When I bound to a monovacancy in Rh [Fm$\bar{3}$m] is calculated with r²SCAN (remark: not checked against measurements; the small cell strains the interstitial, raising its energy), the log₁₀ c$_v$ for 50% I trapping at 100 °C (c$_v$ in vacancies per host atom) is -104.8, the log₁₀ c$_v$ for 50% I trapping at 400 °C (c$_v$ in vacancies per host atom) is -58.0 and the log₁₀ c$_v$ for 50% I trapping at 800 °C (c$_v$ in vacancies per host atom) is -36.3.